Simulation summary

The point defect Zr_Sr in Sr2NiZn2P3 in P6_3/mmc (1 in every 12 substituted) was studied in PBEsol (remark: doubtful), where its net spin moment of the cell equals 0.000 μB and its largest spin moment on one atom equals 0.000 μB. Within r²SCAN, the (110) surface of Sc3TiIr4 in P4/mmm (6.6 Å slab) is found to have a mean distance to the nearest neighbour of 2.676 Å, a distance between the film's outermost nuclei of 4.711 Å and a shortest distance between two atoms of 2.529 Å.